Computed values

## In4Sb3PS4 (Cm), in the unit cell of In4As3PS4
DFT-r2SCAN results
DOS near EF (about ±0.4 eV): 0.215 states/eV per atom

## ordered CaNbSn0.5Ge0.5 (Cmcm)
DFT-HSE06 results
DOS near EF (about ±0.4 eV): 0.522 states/eV per atom

## Zr2FeAl3 (P63/mmc)
DFT-PBEsol results
remark: not the ground state
DOS near EF (about ±0.4 eV): 0.947 states/eV per atom
spin polarisation of the electronic states near the Fermi level: 5.82 %

## Ta-Pd compound Ta7Pd6 (R-3m)
DFT (LDA) results
DOS near EF (about ±0.4 eV): 0.902 states/eV per atom

## NbVF6 (niobium vanadium fluoride) (I4/mmm), biaxially strained by -1% in the (110) plane
DFT-PBEsol results
DOS near EF (about ±0.4 eV): 0.501 states/eV per atom
largest local magnetic moment (spin contribution): 2.211 μ_B
E_strain: 3.181 meV atom⁻¹
⟨σ∥⟩ (tension positive): -2.886 GPa

## PbSi5 (Fmm2), at 2 GPa
DFT-r2SCAN results
DOS near EF (about ±0.4 eV): 0.089 states/eV per atom

## La-Mg-Sc-Ga compound La3Mg5ScGa6 (F222), in the unit cell of La3Y5ScGa6
DFT-r2SCAN results
DOS near EF (about ±0.4 eV): 0.540 states/eV per atom

## PdPtBi2O8 (palladium platinum bismuth oxide) (P2/m), in the unit cell of NiPtBi2O8
DFT-PBEsol results
remark: doubtful: the average over energy may be far from the value at the Fermi level itself, and can even change the other way
DOS near EF (about ±0.4 eV): 0.365 states/eV per atom

## W-Re-Mn compound W3ReMn8 (P3m1)
OFR2 results
DOS near EF (about ±0.4 eV): 1.139 states/eV per atom

## Mn-Au-Cu compound MnAu9Cu2 (P4/mmm), under an applied pressure of 15 GPa
DFT-PBEsol results
DOS near EF (about ±0.4 eV): 0.367 states/eV per atom
spin polarisation of the electronic states near the Fermi level: -30.92 %
largest local magnetic moment (spin contribution): 3.845 μ_B

## Au-Ag-Sn compound AuAg5Sn6 (P-3m1), in the unit cell of AuCu5Sn6
DFT-PBEsol results
DOS near EF (about ±0.4 eV): 0.297 states/eV per atom

## CrWN2 (chromium tungsten nitride) (R3m), ferromagnetic alignment
DFT-PBEsol results
DOS near EF (about ±0.4 eV): 0.668 states/eV per atom
spin polarisation of the electronic states near the Fermi level: 29.12 %
largest local magnetic moment (spin contribution): 1.478 μ_B